amorphous SiO2 surface with an OH density of 4.1 nm⁻², reaction BuCCH → C6H9* + H* (by C-H scission, opening one of the surface's Si-O bonds; BuCCH = 1-hexyne), lateral cell area 1.45 nm², under 10 Pa of gas by transition-state theory on HSE06-D3(BJ)//r2SCAN+rVV10 (remark: r2SCAN+rVV10 missed its lab check on sticking probabilities; a higher saddle may lie on the way; one patch of a glass that a learned potential made; the product can fall back, so it assumes a further step that takes 1 s; the slab has a lower form; with estimated vibrations) → log10 of net reaction events per site per second at 150 °C, disregarding competing reactions -14.8, log10 of net reaction events per site per second at 250 °C, disregarding competing reactions -12.3, log10 of net reaction events per site per second at 350 °C, disregarding competing reactions -11.8, log10 of net reaction events per site per second at 450 °C, disregarding competing reactions -12.2